DFT results

Task: estimate the r²SCAN+rVV10 result for wurtzite AlN with In on 16.7% of the cation sites and La on 16.7% of the cation sites (stress-free, one quasi-random Al32In8La8N48 cell, single domain).
Answer: frozen-ion piezoelectric constant e33 -0.66 C/m2, relaxed-ion minus clamped-ion piezoelectric constant e33 1.88 C/m2 and clamped-ion elastic stiffness constant c33 375 GPa

Task: estimate the r²SCAN+rVV10 result for polar orthorhombic (Pca21) ZrO2 with Ca on 6.25% of the cation sites and Mo on 6.25% of the cation sites (mechanically free, single Zr28Ca2Mo2O64 SQS, monodomain, long axis as 1, polarization as 3, sign of P taken from the fluorite reference).
Answer: frozen-ion piezoelectric constant e33 0.64 C/m2, relaxed-ion minus clamped-ion piezoelectric constant e33 -2.75 C/m2 and clamped-ion elastic stiffness constant c33 419 GPa

Q: What does r²SCAN+rVV10 give for polar orthorhombic (Pca21) HfO2 with Sr on 3.12% of the cation sites, compensating vacancies on 1.56% of the O sites and uncompensated vacancies on 1.56% of the O sites (stress-free, one quasi-random Hf31SrO62 cell, single domain, axis 1 the long one and 3 along the polarization as counted from fluorite)?
A: The frozen-ion piezoelectric constant e33 is 0.57 C/m2, the relaxed-ion minus clamped-ion piezoelectric constant e33 is -2.03 C/m2 and the clamped-ion elastic stiffness constant c33 is 435 GPa.

Q: What does r²SCAN+rVV10 give for Hf0.5Zr0.5O2 (polar orthorhombic Pca2₁) doped with K on 6.25% of the cation sublattice and charge-balanced by vacancies on 4.69% of O sites (mechanically free, single Hf15Zr15K2O61 SQS, monodomain, long axis as 1, polarization as 3, sign of P taken from the fluorite reference) (remark: a more distorted form of the stress-free polar phase is lower)?
A: The frozen-ion piezoelectric constant e33 is 0.51 C/m2, the relaxed-ion minus clamped-ion piezoelectric constant e33 is -1.70 C/m2 and the clamped-ion elastic stiffness constant c33 is 399 GPa.

Q: What does r²SCAN+rVV10 give for Hf0.25Zr0.75O2 (polar orthorhombic Pca2₁) doped with La on 6.25% of the cation sublattice and charge-balanced by vacancies on 1.56% of O sites (mechanically free, single Zr23Hf7La2O63 SQS, monodomain, long axis as 1, polarization as 3, sign of P taken from the fluorite reference)?
A: The frozen-ion piezoelectric constant e33 is 0.60 C/m2, the relaxed-ion minus clamped-ion piezoelectric constant e33 is -2.22 C/m2 and the clamped-ion elastic stiffness constant c33 is 413 GPa.

Q: What does r²SCAN+rVV10 give for polar orthorhombic (Pca21) Hf0.25Zr0.75O2 with Ga on 6.25% of the cation sites and compensating vacancies on 1.56% of the O sites (stress-free, one quasi-random Zr23Hf7Ga2O63 cell, single domain, axis 1 the long one and 3 along the polarization as counted from fluorite)?
A: The frozen-ion piezoelectric constant e33 is 0.58 C/m2, the relaxed-ion minus clamped-ion piezoelectric constant e33 is -1.84 C/m2 and the clamped-ion elastic stiffness constant c33 is 438 GPa.

Task: estimate the r²SCAN+rVV10 result for polar orthorhombic (Pca21) Hf0.5Zr0.5O2 with Al on 6.25% of the cation sites and Cl on 3.12% of the anion sites (stress-free, one quasi-random Hf15Zr15Al2O62Cl2 cell, single domain, axis 1 the long one and 3 along the polarization as counted from fluorite).
Answer: frozen-ion piezoelectric constant e33 0.56 C/m2, relaxed-ion minus clamped-ion piezoelectric constant e33 -2.46 C/m2 and clamped-ion elastic stiffness constant c33 431 GPa